First-principles data

[PBEsol] hexagonal LiO [P63/mmc], +0.5% uniaxial strain along [11-20]: frequency of the lowest Γ-point optical mode (negative values denote imaginary frequencies) = 133.1 cm^-1, ε∞ (isotropic average) = 3.207, directionally averaged long-wavelength refractive index = 1.791
[PET-OMAD-S (machine-learned potential)] orthorhombic Zn₃Al₂Ge₃N₈ [Cmm2, orthorhombic]: frequency of the lowest Γ-point optical mode (negative values denote imaginary frequencies) = 110.5 cm^-1